First-principles data

| formula | symmetry | functional | calculated band gap [eV] |
|---|---|---|---|
| tetragonal KInSiS$_{4}$ | I$\bar{4}$, tetragonal | HSE06 | 3.99 |